Calculated properties

Calculations on Ta2V3Ge (R-3m) with r2SCAN meta-GGA yield a D(E_F) of 0.84 per eV per atom.
With HSE06 hybrid DFT, we obtain for Tl₂U₃S₈ (thallium uranium sulfide) (C2/m) a calculated E_g of 0.33 eV.